First-principles data

Q: What does mBEEF give for the (10-10) surface of NiAs-type niobium monosulfide (11.3 Å film)?
A: The density of electronic states g(E) within roughly 0.2 eV on either side of the Fermi level is 0.548 states/eV per atom.

Task: estimate the hybrid DFT (HSE06) result for the (110) surface of InIr2Ti (space group P4/mmm) (8.4 Å film).
Answer: density of electronic states g(E) within roughly 0.2 eV on either side of the Fermi level 0.519 states/eV per atom